First-principles data

| Formula | System | Theory | Remark | Fermi-level-independent charge state within the band gap of Si [e] |
|---|---|---|---|---|
| near-interface V_O in a HfO2/SiO2/Si(110) heterostructure | 0.2 Å into the amorphous SiO2 from interface 1, the upper (110) face of Si against SiO2, at a site bonded to 2 Si | DFT-HSE06 | one site in one model; shallow levels aren't counted | 0.00 |
| interstitial K near the interface of SiO2 on Si(001) (model 2) | 0.4 Å into the amorphous SiO2 from interface 1, bonded to 6 O at charge +1 | HISS | one site in one model; shallow levels aren't counted | 1 |
| near-interface V_O in a Hf0.5Zr0.5O2/SiO2/Si(001) heterostructure | 1.0 Å into the amorphous SiO2 from interface 4, the lower (001) face of Si against SiO2, at a site bonded to 2 Si | HISS | one site in one model; shallow levels aren't counted | 0.00 |
| V_O–2F complex near the Si4O5N2/Si(001) interface | 4.7 Å into the amorphous Si4O5N2 from interface 1 | DFT-HSE06 | one site in one model; shallow levels aren't counted; its depth differs with its charge | 0.00 |
| interstitial H atom near the interface of a Si3N4 layer on Si(111) | 0.3 Å into the Si from interface 1, bonded to 1 N at charge +1, bonded to 1 Si at charge -1 | DFT-r2SCAN | one site in one model; shallow levels aren't counted; its depth differs with its charge | 1 |